Q: What does HSE06 give for the (11-20) surface of TaNbC2 in R3m (9.3 Å film)?
A: The theoretical bandgap energy is 0.00 eV.

Q: What does r2SCAN+D3(BJ)-ATM give for the neutral palladium vacancy in rhombohedral Ag2In4LaPd in No. 166 (32-atom cell)?
A: The DOS near EF (about ±0.4 eV) is 0.409 states/eV per atom.

Q: What does SOGGA give for bromine substituting for chlorine in cubic Cl6NbRb2 in No. 225 (1 in 24) (remark: doubtful: it includes the strain energy of another functional's geometry)?
A: The substitutional energy is 0.36 eV.

Q: What does r2SCAN give for the (111) facet of Cu3Au-type MnPd3 (11.1 Å film) (remark: doubtful: it includes the strain energy of another functional's geometry)?
A: The surface energy per unit area is 1.49 J m-2.

Q: What does HSE03 give for tetragonal Cu2La4O in No. 139?
A: The DOS near EF (about ±0.4 eV) is 0.723 states/eV per atom.

Task: estimate the HSE06 result for Ge3NO4F3 in R3.
Answer: theoretical bandgap energy 2.82 eV

Task: estimate the PBEsol result for a neutral F vacancy in RbAuF6 in R-3 (24-atom cell, from the pure elements) (remark: doubtful: two programs disagree under PBEsol).
Answer: energy of formation 1.75 eV

Q: What does HSE06 give for the (001) facet of orthorhombic NiO5Ti2 in No. 63 (4.9 Å film)?
A: The mean distance to the closest neighbouring atom is 1.802 Å, the z_max − z_min of the slab's atomic positions is 4.006 Å and the shortest nearest-neighbor distance is 1.659 Å.

Q: What does PBEsol give for KFeAgF6 in C2?
A: The formation energy from the elements is -1.97 eV atom⁻¹.

Q: What does HSE06 give for the neutral sodium vacancy in cubic Ag3HfNaS4 in No. 215 (36-atom cell, from the pure elements) (remark: doubtful: it includes the strain energy of another functional's geometry)?
A: The energy of formation is 3.34 eV.

Q: What does r2SCAN give for KNa2P in Fm-3m?
A: The hole eff. mass (directional harmonic avg.) is 0.428 m0.

Q: What does MS-PBEl give for rhombohedral Ir2PdSn4 in No. 166?
A: The DOS near EF (about ±0.2 eV) is 0.417 states/eV per atom.

Q: What does EAM (force field) give for cubic AlCuPt in No. 216?
A: The longitudinal wave velocity of the polycrystalline aggregate is 3.802 km s⁻¹, the speed of sound (shear waves, polycrystal) is 0.759 km s⁻¹ and the Debye temperature derived from elastic moduli is 103.3 K.

Q: What does PBEsol give for tetragonal Co2Fe9Pt in No. 123?
A: The DOS near EF (about ±0.4 eV) is 0.769 states/eV per atom, the spin polarisation near the Fermi level is -19.03 % and the maximum site-projected spin moment is 2.724 μB.

Q: What does HISS give for the (11-20) surface of Ir2CoPt in R3m (8.1 Å film)?
A: The DOS near EF (about ±0.2 eV) is 0.407 states/eV per atom, the spin polarisation near the Fermi level is 6.17 % and the maximum site-projected spin moment is 2.487 μB.

Q: What does HSE06 give for Ga substituting for Cd in H2Cd2SO6 in C2/c (1 in 8)?
A: The theoretical largest Eg near the Fermi energy is 4.145 eV and the theoretical energy gap between occupied and unoccupied states is 0.000 eV.